* cubic lanthanum bismuth oxide La3Bi5O12(110) surface (I-43m, cubic): r2SCAN surface energy γ 0.75 J/m2
* rhombohedral zirconium(IV) nitride (R-3m, rhombohedral): PBEsol theoretical density 5.74 g/cm^3, formation energy with respect to competing phases 104 meV/atom; vs lab value: Zr3N4 (cubic (c-Zr3N4), I-43d): density = 7.15 g/cm³